Relaxed structures from a DFT study of these cases:
- an N vacancy with added 2 H near the interface of Si3N4 on the polar faces of GaN
- an N vacancy near the interface of Si3N4 on the polar faces of GaN

They can include metastable forms and reference structures, such as a clean host or a free molecule. Learned potentials proposed many of the starting structures, and made any amorphous part.

A periodic cell (Ga75H23N145Si50, charge -1), relaxed in r2SCAN:
293
Lattice="11.4786 0 0 -0.4415 11.4701 0 -0.2932 -0.2245 23.9293" pbc="T T T"
H 7.167 10.335 0.03
N 10.152 1.21 0.444
N 0.026 6.604 0.554
N 9.179 4.384 0.683
N 6.12 4.967 0.749
N 6.978 1.958 0.801
N 3.829 2.701 0.84
N 0.752 3.542 0.842
N 2.152 8.849 0.834
N 10.524 9.621 0.782
N 4.302 11.08 0.802
N 1.673 0.421 0.853
N 3.044 5.769 0.861
N 8.288 7.345 0.918
N 5.247 8.069 0.888
N 7.396 10.4 1.012
Ga 8.727 2.486 1.242
Ga 10.119 7.825 1.342
Ga 9.213 10.962 1.308
Ga 0.384 1.663 1.367
Ga 5.679 3.168 1.408
Ga 10.942 4.858 1.418
Ga 7.833 5.549 1.445
Ga 4.741 6.251 1.405
Ga 1.771 7.022 1.369
Ga 0.823 10.172 1.386
Ga 6.515 0.275 1.469
Ga 3.361 0.892 1.459
Ga 2.571 4.077 1.457
Ga 6.981 8.608 1.549
Ga 3.901 9.329 1.497
N 0.326 1.753 3.34
N 8.765 2.52 3.264
N 10.941 4.844 3.337
N 10.078 7.853 3.305
N 9.188 10.947 3.289
N 6.504 0.214 3.413
N 3.447 0.962 3.408
N 5.626 3.277 3.367
N 2.545 4.017 3.402
N 7.846 5.56 3.37
N 4.787 6.33 3.38
N 1.667 7.1 3.35
N 3.881 9.376 3.413
N 0.785 10.131 3.361
N 6.971 8.623 3.454
Ga 1.652 0.463 3.983
Ga 10.055 1.251 3.981
Ga 6.982 2.017 3.965
Ga 3.873 2.753 4.028
Ga 0.777 3.527 3.995
Ga 9.182 4.282 3.98
Ga 6.073 5.047 4.024
Ga 2.997 5.821 3.989
Ga -0.078 6.615 4.016
Ga 8.32 7.347 4.01
Ga 2.094 8.872 4.022
Ga 10.497 9.657 3.967
Ga 7.423 10.438 4.004
Ga 5.199 8.097 4.059
Ga 4.313 11.17 4.06
N 10.037 1.261 5.937
N 6.959 2.028 5.931
N 0.772 3.557 5.946
N 9.175 4.311 5.931
N 8.296 7.378 5.95
N 10.479 9.675 5.922
N 1.643 0.493 5.951
N 3.862 2.786 5.974
N 6.07 5.072 5.967
N 2.978 5.844 5.954
N -0.103 6.619 5.963
N 5.181 8.134 5.991
N 2.092 8.906 5.965
N 7.403 10.443 5.953
N 4.3 11.191 5.997
Ga 6.515 0.249 6.6
Ga 3.407 1.008 6.611
Ga 0.324 1.779 6.591
Ga 8.712 2.533 6.589
Ga 5.628 3.284 6.611
Ga 2.539 4.063 6.613
Ga 10.938 4.829 6.596
Ga 7.842 5.59 6.568
Ga 4.737 6.345 6.613
Ga 1.671 7.127 6.614
Ga 10.055 7.906 6.597
Ga 6.956 8.656 6.584
Ga 3.848 9.409 6.625
Ga 0.762 10.179 6.599
Ga 9.165 10.948 6.591
N 0.308 1.809 8.541
N 8.69 2.557 8.537
N 10.941 4.855 8.548
N 7.832 5.62 8.498
N 10.047 7.941 8.542
N 6.933 8.673 8.527
N 9.146 10.965 8.537
N 6.491 0.256 8.553
N 3.396 1.032 8.552
N 5.611 3.302 8.56
N 2.534 4.08 8.572
N 4.723 6.366 8.555
N 1.666 7.162 8.561
N 3.827 9.421 8.566
N 0.747 10.192 8.554
Ga 9.152 4.355 9.138
Ga 8.274 7.405 9.138
Ga 1.625 0.514 9.18
Ga 10.021 1.284 9.168
Ga 6.926 2.035 9.221
Ga 0.783 3.575 9.235
Ga 6.069 5.098 9.162
Ga 2.957 5.865 9.232
Ga -0.103 6.663 9.161
Ga 5.167 8.155 9.18
Ga 10.468 9.726 9.24
Ga 7.379 10.452 9.179
Ga 4.263 11.21 9.181
Ga 3.847 2.802 9.254
Ga 2.068 8.947 9.261
N 1.582 0.537 11.084
N 9.984 1.301 11.099
N 9.152 4.4 11.063
N 6.076 5.122 11.078
N -0.094 6.713 11.089
N 8.283 7.437 11.057
N 5.161 8.166 11.126
N 7.355 10.451 11.128
N 4.218 11.19 11.107
N 6.916 2.023 11.19
N 3.842 2.8 11.213
N 0.778 3.605 11.225
N 2.934 5.893 11.179
N 10.427 9.783 11.226
N 2.047 8.992 11.25
Ga 8.703 2.615 11.701
Ga 10.923 4.934 11.664
Ga 7.813 5.675 11.723
Ga 4.732 6.361 11.746
Ga 10.034 7.957 11.74
Ga 6.941 8.659 11.732
Ga 6.41 0.205 11.756
Ga 3.336 0.991 11.814
Ga 0.276 1.789 11.778
Ga 5.62 3.347 11.844
Ga 3.857 9.416 11.819
Ga 9.051 11.049 11.815
Ga 1.636 7.188 11.854
Ga 2.562 4.111 11.957
Ga 0.709 10.313 11.951
H 3.117 0.624 13.322
H 0.182 1.518 13.313
N 8.975 2.926 13.548
N 10.821 5.224 13.61
N 8.094 5.773 13.645
N 9.978 7.839 13.645
N 6.983 8.327 13.638
N 5.689 11.109 13.55
N 5.734 3.741 13.682
N 4.769 6.363 13.653
H 6.628 4.197 13.848
N 2.934 4.304 13.822
N 1.357 7.358 13.805
N 9.062 -0.095 13.877
H 4.714 1.808 13.916
N 3.966 8.853 13.895
H 0.014 4.552 14.022
Si 9.164 4.549 14.095
Si 8.39 7.412 14.176
Si 4.553 4.792 14.317
Si -0.239 6.868 14.305
Si 5.447 7.758 14.261
H 4.144 9.794 14.271
H 0.465 2.608 14.421
H 9.375 10.876 14.391
Si 0.656 10.736 14.471
Si 5.565 0.91 14.635
Si 7.03 10.962 14.589
Si 8.806 1.64 14.661
Si 2.486 8.213 14.754
H 1.819 9.671 14.899
N 0.574 3.326 15.14
N 7.235 1.207 15.175
Si 2.22 3.796 15.28
N 1.521 0.679 15.377
N 10.792 10.454 15.585
N 10.107 1.722 15.836
N 3.365 2.565 15.833
N 9.236 4.262 15.753
N 8.499 7.785 15.889
N 4.646 0.182 15.989
N -0.355 6.737 16.039
N 5.714 7.605 15.958
N 6.673 10.084 16
N 4.662 4.771 16.073
Si -0.098 0.654 16.21
Si 10.636 3.349 16.153
Si 2.985 0.973 16.287
H 9.113 5.042 16.386
N 1.969 5.155 16.427
N 2.845 7.909 16.382
Si 7.086 8.498 16.509
Si 4.536 3.229 16.91
Si 9.858 7.55 16.921
H 6.418 1.931 17.025
Si 4.448 7.805 17.043
Si 5.32 10.713 17.008
Si 3.468 5.297 17.237
Si 0.525 5.663 17.171
Si -0.091 10.107 17.244
N 1.547 10.201 17.287
N 11.08 4.118 17.604
N 5.698 2.245 17.679
N 4.376 9.414 17.702
Si 2.619 9.127 17.801
N -0.176 0.221 17.899
N 2.529 1.289 17.91
H 6.853 5.983 17.858
N 10.452 8.869 17.901
N 9.441 6.384 18.102
N 6.897 0.032 18.214
N 3.536 3.888 18.186
N 4.145 6.551 18.185
N 7.157 8.668 18.214
H 2.123 0.486 18.368
H 8.775 2.053 18.609
N 0.661 6.647 18.625
Si 7.974 5.927 18.808
Si 2.685 2.644 18.918
Si 7.425 10.275 18.918
Si 10.085 3.802 19.044
Si 5.929 1.198 19.144
N 9.663 2.119 19.1
Si 10.401 0.598 19.349
N 8.382 4.351 19.336
Si 10.611 6.435 19.386
N 2.226 8.695 19.495
N 9.035 10.581 19.499
Si 10.195 9.229 19.597
Si 6.543 8.042 19.774
Si 4.32 6.178 19.89
N 5.002 -0.15 19.978
N 1.329 2.945 19.977
Si 1.653 7.151 20.009
N 3.841 2.208 20.1
N 10.95 4.887 20.082
N 5.468 4.816 20.197
N 2.603 5.739 20.33
N 7.547 6.776 20.278
N 9.945 7.716 20.307
N 6.424 2.397 20.36
Si 7.136 3.965 20.434
N 4.947 7.828 20.352
N 6.675 9.678 20.354
N 2.174 0.235 20.546
Si 1.149 4.561 20.629
N 0.02 9.815 20.602
Si 1.761 9.973 20.634
Si 4.917 3.278 20.749
Si 3.802 0.668 20.812
Si 4.815 9.661 20.847
N 11.009 0.873 21.115
Si 1.151 1.52 21.058
H -0.354 10.635 21.096
Si 8.746 7.319 21.471
H 0.199 8.159 21.534
N 0.727 7.288 21.601
N 3.179 9.818 21.745
Si 7.301 10.028 21.942
N 8.39 0.224 22.142
N 7.376 4.235 22.176
N 0.783 4.763 22.337
N 8.25 8.681 22.341
N 4.523 3.579 22.404
N 9.571 5.967 22.365
N 5.571 10.101 22.444
H 7.583 0.769 22.465
N 4.106 0.899 22.487
Si 9.823 1.206 22.474
N 1.679 2.238 22.548
N 10.125 2.978 22.519
H 5.506 6.075 22.542
Si -0.148 6.174 22.666
Si 8.977 4.346 22.833
Si 5.791 4.677 22.921
Si 3.432 2.361 23.048
Si 0.382 3.291 23.048
Si 4.083 10.792 22.984
H 1.923 8.624 23.742
H 10.155 9.377 23.69
H 7.946 7.293 23.836
H 4.987 7.906 23.798

A periodic cell (Ga75H23N145Si50, charge +3), relaxed in r2SCAN:
293
Lattice="11.4786 0 0 -0.4415 11.4701 0 -0.2932 -0.2245 23.9293" pbc="T T T"
H 7.186 10.328 0.033
N 10.156 1.227 0.445
N 0.028 6.623 0.552
N 9.179 4.399 0.693
N 6.984 1.972 0.796
N 3.833 2.716 0.848
N 0.754 3.561 0.844
N 6.116 4.983 0.76
N 2.16 8.863 0.836
N 10.532 9.635 0.781
N 4.302 11.101 0.805
N 1.68 0.435 0.851
N 3.048 5.782 0.863
N 8.293 7.356 0.924
N 5.253 8.084 0.893
N 7.404 10.411 1.016
Ga 8.729 2.501 1.244
Ga 10.123 7.841 1.337
Ga 9.222 10.971 1.303
Ga 0.394 1.678 1.36
Ga 5.685 3.178 1.408
Ga 10.944 4.873 1.419
Ga 7.834 5.561 1.449
Ga 4.742 6.269 1.407
Ga 1.778 7.036 1.363
Ga 0.832 10.184 1.381
Ga 6.525 0.287 1.459
Ga 3.364 0.907 1.463
Ga 2.574 4.093 1.458
Ga 6.987 8.618 1.549
Ga 3.908 9.342 1.495
N 0.342 1.756 3.339
N 8.78 2.521 3.265
N 10.954 4.846 3.338
N 10.091 7.858 3.306
N 9.204 10.949 3.29
N 6.52 0.216 3.41
N 3.46 0.965 3.414
N 5.642 3.277 3.369
N 2.558 4.02 3.404
N 7.859 5.561 3.374
N 4.802 6.331 3.384
N 1.682 7.104 3.354
N 3.896 9.378 3.418
N 0.801 10.135 3.365
N 6.985 8.625 3.458
Ga 7 2.016 3.948
Ga 1.666 0.466 3.966
Ga 10.071 1.253 3.964
Ga 3.889 2.756 4.011
Ga 0.791 3.53 3.977
Ga 9.196 4.283 3.965
Ga 6.088 5.047 4.009
Ga 3.014 5.822 3.968
Ga -0.065 6.616 3.995
Ga 8.333 7.346 3.993
Ga 5.216 8.095 4.046
Ga 2.109 8.876 4.009
Ga 10.512 9.659 3.951
Ga 7.439 10.439 3.984
Ga 4.332 11.172 4.041
N 10.065 1.254 5.935
N 6.987 2.015 5.931
N 0.795 3.547 5.941
N 9.197 4.302 5.928
N 3.008 5.831 5.949
N 8.317 7.363 5.944
N 10.502 9.669 5.929
N 7.425 10.433 5.947
N 1.668 0.486 5.958
N 3.886 2.777 5.971
N 6.096 5.058 5.962
N -0.082 6.605 5.953
N 5.208 8.116 5.993
N 2.114 8.899 5.979
N 4.327 11.183 5.995
Ga 7.865 5.576 6.542
Ga 6.543 0.238 6.568
Ga 3.438 1 6.572
Ga 0.348 1.773 6.564
Ga 8.742 2.525 6.56
Ga 5.655 3.272 6.573
Ga 2.56 4.052 6.578
Ga 10.96 4.815 6.564
Ga 4.768 6.323 6.586
Ga 1.692 7.101 6.563
Ga 10.074 7.888 6.553
Ga 6.986 8.645 6.551
Ga 3.886 9.398 6.581
Ga 0.783 10.178 6.566
Ga 9.182 10.946 6.554
N 3.443 1.017 8.543
N 0.346 1.795 8.544
N 8.736 2.539 8.53
N 5.647 3.272 8.544
N 10.972 4.83 8.535
N 7.859 5.593 8.494
N 1.694 7.113 8.536
N 10.069 7.907 8.518
N 6.973 8.653 8.516
N 9.163 10.959 8.526
N 6.526 0.234 8.554
N 2.56 4.059 8.56
N 4.771 6.321 8.558
N 3.882 9.398 8.552
N 0.777 10.189 8.592
Ga 1.682 0.546 9.128
Ga 10.061 1.268 9.145
Ga 9.188 4.339 9.106
Ga 6.118 5.046 9.136
Ga -0.086 6.629 9.107
Ga 8.299 7.372 9.104
Ga 5.22 8.112 9.123
Ga 2.121 8.888 9.107
Ga 10.452 9.689 9.133
Ga 7.408 10.426 9.146
Ga 4.302 11.194 9.131
Ga 6.978 2.021 9.153
Ga 3.882 2.797 9.195
Ga 0.811 3.563 9.211
Ga 3.002 5.832 9.185
N 9.197 4.386 11.045
N 8.308 7.4 11.038
N 1.681 0.547 11.12
N 10.047 1.277 11.098
N 6.141 5.007 11.107
N -0.085 6.683 11.059
N 5.205 8.095 11.093
N 7.386 10.423 11.142
N 4.268 11.165 11.107
N 6.985 2.004 11.16
N 3.875 2.804 11.177
N 0.819 3.582 11.232
N 2.989 5.872 11.173
N 2.093 8.92 11.168
N 10.433 9.752 11.197
Ga 0.758 10.238 11.383
Ga 6.478 0.22 11.638
Ga 10.952 4.901 11.648
Ga 8.775 2.61 11.662
Ga 7.869 5.641 11.727
Ga 4.82 6.268 11.688
Ga 1.638 7.131 11.716
Ga 10.046 7.916 11.708
Ga 6.974 8.614 11.702
Ga 3.897 9.369 11.653
Ga 3.433 1.016 11.826
Ga 0.316 1.779 11.815
Ga 5.65 3.248 11.756
Ga 9.081 11.046 11.796
Ga 2.59 4.096 11.924
H 3.65 7.698 13.176
H 0.26 1.507 13.345
H 3.56 1.002 13.398
N 9.007 2.952 13.514
N 6.09 0.027 13.585
N 10.843 5.219 13.613
N 5.075 6.107 13.603
N 10.006 7.858 13.623
N 6.981 8.312 13.607
H 4.91 10.799 13.623
N 8.127 5.786 13.653
N 3.914 8.528 13.714
N 2.935 4.399 13.823
N 1.424 7.201 13.831
N 9.053 -0.046 13.898
N 5.591 3.14 13.901
H 0.026 4.541 14.031
H 1.928 6.306 14.03
H 6.567 3.426 14.063
Si 9.182 4.56 14.099
Si 8.404 7.438 14.171
Si 5.526 7.611 14.247
Si -0.303 6.844 14.328
H 0.516 2.618 14.428
Si 4.575 4.681 14.381
H 9.362 10.891 14.386
Si 5.676 1.429 14.713
Si 8.941 1.694 14.652
Si 7.03 11.151 14.671
Si 2.42 8.443 14.77
N 7.348 1.363 15.208
N 0.613 3.336 15.152
Si 2.213 3.885 15.295
N 1.68 0.597 15.415
Si 1.089 10.349 15.405
N 9.256 4.238 15.75
N 10.822 10.469 15.669
N 10.213 1.735 15.818
N 3.424 2.706 15.803
N 4.736 0.445 15.919
N 5.719 7.655 15.938
N 8.493 7.857 15.873
N -0.384 6.78 16.048
N 6.62 10.165 15.951
N 4.711 4.842 16.101
Si 0.002 0.673 16.191
Si 10.676 3.369 16.183
Si 3.085 1.138 16.259
N 2.857 7.959 16.34
H 9.073 4.989 16.405
N 1.965 5.251 16.397
Si 7.076 8.579 16.487
Si 4.561 3.342 16.989
Si 9.807 7.566 16.951
Si 4.454 7.895 17.013
Si 5.321 10.851 16.987
N 1.358 9.979 17.101
H 6.538 2.153 17.17
Si 3.456 5.392 17.24
Si 0.511 5.715 17.195
Si -0.324 10.142 17.366
N -0.367 4.16 17.611
N 4.3 9.557 17.586
N 5.717 2.372 17.731
H 6.846 6.01 17.849
Si 2.585 9.118 17.79
N -0.132 0.286 17.945
N 2.578 1.341 17.874
N 10.303 8.883 17.984
N 9.423 6.388 18.11
N 6.86 0.12 18.207
N 3.488 3.97 18.181
N 4.131 6.651 18.169
N 7.102 8.757 18.183
H 2.094 0.569 18.31
N 0.636 6.726 18.613
Si 7.947 5.952 18.824
Si 2.702 2.686 18.934
Si 7.386 10.357 18.925
H 8.658 2.136 19.059
N 9.671 2.179 19.065
Si 10.08 3.854 19.053
Si 5.866 1.266 19.198
Si 10.391 0.664 19.393
N 8.381 4.391 19.367
Si 10.595 6.478 19.406
N 2.17 8.785 19.459
N 9.005 10.659 19.505
Si 10.117 9.267 19.696
Si 6.53 8.103 19.766
Si 4.315 6.235 19.896
N 4.985 -0.138 19.976
N 3.933 2.205 20.022
N 1.37 2.986 19.991
Si 1.628 7.212 20.012
N 10.969 4.932 20.073
N 5.452 4.855 20.181
N 2.595 5.809 20.304
N 7.519 6.827 20.266
N 9.917 7.734 20.345
N 4.925 7.893 20.326
N 6.448 2.437 20.396
N 6.667 9.731 20.351
N 2.16 0.287 20.509
Si 7.135 4.015 20.47
Si 1.159 4.607 20.64
N -0.014 9.864 20.63
Si 1.733 10.03 20.663
Si 3.793 0.685 20.813
Si 4.926 3.317 20.768
Si 4.798 9.698 20.859
N 11.004 0.911 21.125
Si 1.144 1.559 21.073
H -0.373 10.701 21.115
Si 8.713 7.336 21.501
H 0.182 8.196 21.549
N 0.719 7.33 21.591
N 3.151 9.859 21.743
Si 7.283 10.073 21.953
N 8.377 0.265 22.147
N 7.36 4.292 22.195
N 0.785 4.797 22.337
N 8.227 8.719 22.336
N 4.497 3.614 22.401
N 9.56 5.99 22.369
N 5.548 10.133 22.441
H 7.574 0.808 22.49
N 4.09 0.932 22.478
Si 9.811 1.238 22.506
N 10.119 3.01 22.519
N 1.675 2.267 22.554
H 5.469 6.105 22.552
Si -0.155 6.203 22.674
Si 8.969 4.372 22.851
Si 5.771 4.713 22.943
Si 4.067 10.825 22.995
Si 3.422 2.388 23.063
Si 0.376 3.324 23.054
H 1.932 8.638 23.744
H 10.172 9.395 23.689
H 7.943 7.294 23.844
H 4.992 7.917 23.802

A periodic cell (Ga75H23N145Si50, charge +3), relaxed in r2SCAN:
293
Lattice="11.4786 0 0 -0.4415 11.4701 0 -0.2932 -0.2245 23.9293" pbc="T T T"
H 7.189 10.329 0.034
N 10.158 1.228 0.45
N 0.032 6.625 0.552
N 9.182 4.401 0.694
N 1.683 0.436 0.847
N 6.987 1.972 0.795
N 0.758 3.562 0.846
N 6.121 4.983 0.763
N 2.163 8.863 0.835
N 10.534 9.637 0.782
N 4.304 11.101 0.806
N 3.837 2.716 0.851
N 3.051 5.782 0.86
N 8.296 7.356 0.925
N 5.256 8.084 0.892
N 7.407 10.411 1.016
Ga 8.729 2.503 1.251
Ga 10.126 7.842 1.34
Ga 9.224 10.97 1.309
Ga 0.398 1.679 1.365
Ga 5.689 3.178 1.413
Ga 10.947 4.875 1.421
Ga 4.744 6.269 1.409
Ga 1.783 7.036 1.365
Ga 0.835 10.185 1.382
Ga 6.528 0.287 1.462
Ga 3.365 0.906 1.466
Ga 2.579 4.094 1.462
Ga 7.838 5.562 1.454
Ga 3.911 9.341 1.497
Ga 6.989 8.618 1.551
N 0.344 1.755 3.341
N 8.782 2.52 3.268
N 10.956 4.844 3.339
N 10.093 7.857 3.306
N 9.206 10.948 3.292
N 6.522 0.215 3.411
N 3.462 0.963 3.415
N 5.644 3.275 3.372
N 2.561 4.018 3.405
N 7.861 5.559 3.376
N 4.804 6.329 3.383
N 1.685 7.102 3.352
N 3.899 9.376 3.418
N 0.803 10.134 3.364
N 6.987 8.623 3.458
Ga 1.668 0.464 3.971
Ga 10.074 1.251 3.967
Ga 7.002 2.014 3.953
Ga 3.89 2.754 4.016
Ga 0.793 3.528 3.981
Ga 9.199 4.282 3.97
Ga 6.09 5.045 4.012
Ga 3.016 5.82 3.971
Ga -0.063 6.614 3.997
Ga 8.335 7.345 3.996
Ga 5.218 8.093 4.048
Ga 2.111 8.873 4.009
Ga 10.514 9.657 3.954
Ga 7.44 10.436 3.988
Ga 4.333 11.17 4.043
N 10.067 1.251 5.937
N 6.989 2.011 5.934
N 0.797 3.544 5.943
N 9.199 4.299 5.93
N 3.009 5.826 5.947
N 8.318 7.36 5.944
N 10.503 9.664 5.93
N 7.426 10.43 5.949
N 1.669 0.482 5.96
N 3.886 2.773 5.974
N 6.096 5.054 5.964
N -0.081 6.601 5.95
N 5.209 8.111 5.993
N 2.116 8.894 5.974
N 4.329 11.179 5.995
Ga 7.865 5.572 6.545
Ga 6.544 0.233 6.572
Ga 3.44 0.995 6.575
Ga 0.35 1.77 6.566
Ga 8.744 2.522 6.564
Ga 5.656 3.268 6.575
Ga 2.562 4.05 6.584
Ga 10.962 4.814 6.57
Ga 4.766 6.319 6.591
Ga 1.694 7.096 6.564
Ga 10.076 7.882 6.556
Ga 6.986 8.64 6.553
Ga 3.886 9.392 6.583
Ga 0.786 10.17 6.568
Ga 9.184 10.942 6.556
N 3.445 1.009 8.545
N 0.348 1.79 8.548
N 8.738 2.534 8.534
N 5.649 3.265 8.545
N 10.973 4.828 8.537
N 7.857 5.587 8.494
N 1.694 7.105 8.526
N 10.07 7.899 8.517
N 6.973 8.647 8.516
N 3.883 9.39 8.548
N 9.163 10.954 8.529
N 6.525 0.229 8.558
N 2.562 4.057 8.565
N 4.766 6.315 8.561
N 0.779 10.177 8.587
Ga 1.681 0.531 9.12
Ga 10.063 1.263 9.143
Ga 9.19 4.338 9.108
Ga 6.115 5.042 9.136
Ga -0.077 6.629 9.122
Ga 8.3 7.366 9.106
Ga 5.219 8.104 9.126
Ga 2.126 8.87 9.117
Ga 10.454 9.679 9.131
Ga 7.406 10.417 9.145
Ga 4.302 11.182 9.133
Ga 6.979 2.015 9.155
Ga 3.882 2.792 9.194
Ga 0.812 3.563 9.212
Ga 2.993 5.834 9.205
N 9.196 4.383 11.045
N 8.303 7.394 11.036
N 1.677 0.526 11.114
N 10.05 1.272 11.105
N 6.137 4.998 11.106
N -0.08 6.684 11.061
N 5.205 8.084 11.093
N 2.099 8.899 11.147
N 7.384 10.415 11.144
N 4.269 11.149 11.114
N 6.989 1.995 11.165
N 3.875 2.792 11.175
N 0.818 3.578 11.235
N 2.978 5.874 11.184
N 10.434 9.743 11.189
Ga 0.767 10.204 11.373
Ga 6.477 0.211 11.638
Ga 8.778 2.611 11.661
Ga 10.953 4.911 11.65
Ga 7.863 5.637 11.726
Ga 4.809 6.257 11.69
Ga 10.043 7.907 11.717
Ga 6.97 8.602 11.704
Ga 3.887 9.345 11.662
Ga 3.432 1.004 11.799
Ga 0.325 1.773 11.781
Ga 5.65 3.241 11.75
Ga 1.624 7.127 11.833
Ga 9.085 11.031 11.776
Ga 2.591 4.101 11.927
H 3.629 7.654 13.186
H 0.308 1.501 13.335
H 3.507 0.973 13.384
N 9.025 2.955 13.515
N 6.083 0.024 13.595
N 10.834 5.247 13.607
N 5.079 6.086 13.602
N 9.965 7.869 13.622
N 6.962 8.31 13.612
H 4.903 10.795 13.629
N 8.109 5.777 13.652
N 3.895 8.494 13.713
N 2.971 4.299 13.812
N 1.332 7.356 13.775
N 9.05 -0.043 13.896
N 5.607 3.124 13.911
H 0.045 4.602 14.013
H 6.584 3.411 14.066
Si 9.195 4.577 14.091
Si 8.389 7.431 14.167
Si 5.505 7.6 14.24
Si -0.257 6.904 14.293
H 0.452 2.699 14.376
Si 4.579 4.661 14.373
H 9.357 10.882 14.365
H 1.713 1.055 14.482
Si 8.931 1.698 14.64
Si 5.693 1.431 14.719
Si 2.369 8.345 14.729
Si 7.031 11.138 14.669
N 7.354 1.353 15.214
N 0.611 3.337 15.157
Si 2.215 3.903 15.285
N 1.731 0.616 15.404
Si 1.11 10.299 15.394
N 9.251 4.255 15.746
N 10.853 10.497 15.695
N 10.184 1.757 15.832
N 3.418 2.697 15.832
N 4.764 0.441 15.944
N 5.707 7.653 15.935
N 8.488 7.85 15.877
N -0.373 6.803 16.036
N 6.632 10.16 15.958
N 4.708 4.837 16.099
Si 10.671 3.399 16.181
Si -0.106 0.672 16.269
Si 3.172 1.138 16.336
N 2.828 7.979 16.347
H 9.075 5.016 16.392
N 1.968 5.245 16.403
Si 7.072 8.564 16.487
Si 9.819 7.573 16.936
Si 4.57 3.353 17
Si 4.438 7.893 17.001
Si 5.348 10.837 17
N 1.417 10.097 17.106
H 6.536 2.148 17.169
Si 3.454 5.393 17.238
Si 0.513 5.737 17.176
Si -0.273 10.154 17.396
N -0.369 4.173 17.612
N 4.314 9.554 17.589
N 5.722 2.371 17.738
H 6.848 6.021 17.846
Si 2.599 9.137 17.777
N 2.576 1.331 17.903
N -0.14 0.295 17.974
N 10.344 8.89 17.983
N 9.428 6.404 18.107
N 6.879 0.122 18.214
N 3.495 3.976 18.19
N 4.128 6.652 18.165
N 7.108 8.757 18.186
H 2.171 0.547 18.391
N 0.64 6.728 18.611
Si 7.953 5.962 18.818
Si 2.703 2.701 18.947
Si 7.395 10.351 18.93
H 8.662 2.142 18.974
N 9.669 2.184 19.079
Si 10.081 3.863 19.054
Si 5.886 1.266 19.204
Si 10.376 0.674 19.438
N 8.38 4.397 19.356
Si 10.599 6.483 19.401
N 2.162 8.799 19.441
N 9.011 10.657 19.511
Si 10.126 9.268 19.696
Si 6.531 8.102 19.767
Si 4.315 6.238 19.892
N 4.99 -0.127 19.971
N 3.922 2.218 20.039
N 1.361 2.991 19.99
Si 1.631 7.218 20.003
N 10.967 4.939 20.075
N 5.455 4.859 20.179
N 2.597 5.816 20.304
N 7.523 6.829 20.265
N 9.92 7.738 20.343
N 4.924 7.896 20.322
N 6.45 2.443 20.397
N 6.669 9.731 20.353
N 2.163 0.291 20.511
Si 7.139 4.023 20.467
Si 1.156 4.616 20.641
N -0.008 9.87 20.627
Si 1.739 10.034 20.661
Si 3.798 0.692 20.818
Si 4.929 3.323 20.772
Si 4.803 9.701 20.858
N 11.008 0.915 21.137
Si 1.149 1.566 21.079
H -0.369 10.699 21.125
Si 8.716 7.339 21.501
H 0.184 8.199 21.546
N 0.723 7.335 21.587
N 3.156 9.864 21.735
Si 7.286 10.075 21.956
N 8.38 0.269 22.147
N 7.365 4.296 22.193
N 0.787 4.802 22.337
N 8.232 8.723 22.335
N 4.506 3.618 22.406
N 9.564 5.995 22.369
N 5.551 10.136 22.439
H 7.575 0.812 22.484
N 4.094 0.934 22.481
Si 9.809 1.244 22.523
N 10.124 3.014 22.522
N 1.681 2.274 22.555
H 5.476 6.107 22.553
Si -0.151 6.209 22.675
Si 8.973 4.376 22.854
Si 5.778 4.716 22.948
Si 4.071 10.827 22.997
Si 3.429 2.392 23.067
Si 0.381 3.329 23.057
H 1.934 8.637 23.743
H 10.172 9.396 23.69
H 7.945 7.29 23.845
H 4.995 7.915 23.802
